{"compound": "NpTi2O6", "space_group": "C2/m, No. 12", "method": "Boltzmann equation in the hybrid HSE06", "relative weight of the Wigner coherence term in κ_lat at 300 K (BTE with the HSE06 hybrid functional) [%]": 7.87, "mean relative phonon linewidth at 300 K (HSE06) [%]": 3.3}
{"compound": "Sr3Ga3Ge2TaO14", "space_group": "P321, No. 150", "method": "Boltzmann equation in the hybrid HSE06", "relative weight of the Wigner coherence term in κ_lat at 300 K (BTE with the HSE06 hybrid functional) [%]": 32.08, "HSE06 anisotropy ratio (max/min) of the lattice thermal conductivity at 300 K": 1.48, "smallest principal value of the lattice thermal conductivity tensor at 300 K (HSE06) [W/(m K)]": 1.30, "mean relative phonon linewidth at 300 K (HSE06) [%]": 3.3, "HSE06-BTE ⟨κl⟩ at 300 K [W/(m K)]": 1.51}
{"compound": "NiSb2O4", "space_group": "P42/mbc", "method": "Boltzmann equation in the hybrid HSE06", "relative weight of the Wigner coherence term in κ_lat at 300 K (BTE with the HSE06 hybrid functional) [%]": 10.16, "average fractional linewidth Γ/ω at T = 300 K from the HSE06 phonon BTE [%]": 2.17}
{"compound": "TlYTe4", "space_group": "P4/nbm, No. 125", "method": "Boltzmann equation in the hybrid HSE06", "relative weight of the Wigner coherence term in κ_lat at 300 K (BTE with the HSE06 hybrid functional) [%]": 16.09, "ratio of largest to smallest principal lattice thermal conductivity at 300 K from the phonon Boltzmann equation at the HSE06 level": 3.39, "smallest principal value of the lattice thermal conductivity tensor at 300 K (HSE06) [W/(m K)]": 0.225, "average fractional linewidth Γ/ω at T = 300 K from the HSE06 phonon BTE [%]": 4.30, "HSE06-BTE ⟨κl⟩ at 300 K [W/(m K)]": 0.58}
{"compound": "double perovskite strontium aluminum tantalate", "space_group": "Fm-3m, No. 225", "method": "Boltzmann equation in the hybrid HSE06", "relative weight of the Wigner coherence term in κ_lat at 300 K (BTE with the HSE06 hybrid functional) [%]": 7.74, "ratio of largest to smallest principal lattice thermal conductivity at 300 K from the phonon Boltzmann equation at the HSE06 level": 1.00, "smallest principal value of the HSE06 BTE lattice thermal conductivity tensor at 300 K [W/(m K)]": 8.66, "average fractional linewidth Γ/ω at T = 300 K from the HSE06 phonon BTE [%]": 1.97, "HSE06 lattice thermal conductivity κ_lat at 300 K, averaged over x, y and z [W/(m K)]": 8.66}
{"compound": "double perovskite Sr2ScTaO6", "space_group": "P2_1/c, No. 14", "method": "Boltzmann equation in the hybrid HSE06", "relative weight of the Wigner coherence term in κ_lat at 300 K (BTE with the HSE06 hybrid functional) [%]": 17.00, "ratio of largest to smallest principal lattice thermal conductivity at 300 K from the phonon Boltzmann equation at the HSE06 level": 1.08, "smallest principal value of the HSE06 BTE lattice thermal conductivity tensor at 300 K [W/(m K)]": 3.33, "average fractional linewidth Γ/ω at T = 300 K from the HSE06 phonon BTE [%]": 2.90, "HSE06 lattice thermal conductivity κ_lat at 300 K, averaged over x, y and z [W/(m K)]": 3.5}
{"compound": "Mg3ZnO4", "space_group": "Pm-3m, No. 221", "method": "Boltzmann equation in the hybrid HSE06", "relative weight of the Wigner coherence term in κ_lat at 300 K (BTE with the HSE06 hybrid functional) [%]": 2.93, "ratio of largest to smallest principal lattice thermal conductivity at 300 K from the phonon Boltzmann equation at the HSE06 level": 1.00, "smallest principal value of the HSE06 BTE lattice thermal conductivity tensor at 300 K [W/(m K)]": 22.13, "average fractional linewidth Γ/ω at T = 300 K from the HSE06 phonon BTE [%]": 1.60, "HSE06-BTE ⟨κl⟩ at 300 K [W/(m K)]": 22.13, "orientation-averaged phonon thermal conductivity at 300 K for a crystallite size of 20 nm, calculated with the HSE06 hybrid functional [W/(m K)]": 6.96}
{"compound": "CuIn2PS2", "space_group": "I-4m2, No. 119", "method": "Boltzmann equation in the hybrid HSE06", "relative weight of the Wigner coherence term in κ_lat at 300 K (BTE with the HSE06 hybrid functional) [%]": 1.13, "ratio of largest to smallest principal lattice thermal conductivity at 300 K from the phonon Boltzmann equation at the HSE06 level": 1.22, "smallest principal value of the HSE06 BTE lattice thermal conductivity tensor at 300 K [W/(m K)]": 7.30, "average fractional linewidth Γ/ω at T = 300 K from the HSE06 phonon BTE [%]": 2.32, "HSE06 lattice thermal conductivity κ_lat at 300 K, averaged over x, y and z [W/(m K)]": 8.39}